[DFT (PBEsol)] cubic TlF (thallium monofluoride) (space group Fm-3m, no. 225): calculated band gap = 1.82 eV
[LDA (VWN)] MnFePtNi9 (space group P4mm): calculated band gap = 0.00 eV
[r2SCAN+rVV10] rhombohedral ordered Si0.5Ge0.5SbSe3 (space group R-3, no. 148), R-3 order with 0% unlike pairs: calculated band gap = 0.66 eV
[WC] triclinic ordered AgTlS1.5Te0.25Se0.25 (space group P1, no. 1), +2.4% uniaxial strain along [001]: calculated band gap = 0.00 eV
[HSE06 hybrid DFT] monoclinic Ti3NbMn4 intermetallic (space group C2/m, no. 12): calculated band gap = 0.00 eV
[r2SCAN+rVV10] monoclinic PbSi5Se8 (space group C2/m, no. 12): calculated band gap = 0.00 eV
[DFT-LDA] SrO2 (space group Pnma), +1.5% biaxial strain in the (010) plane, other dimensions held: calculated band gap = 2.33 eV
[r2SCAN meta-GGA] tetragonal MnPd2Pt9 intermetallic (space group P4/mmm, no. 123), on the lattice of MnCo2Pt9: calculated band gap = 0.00 eV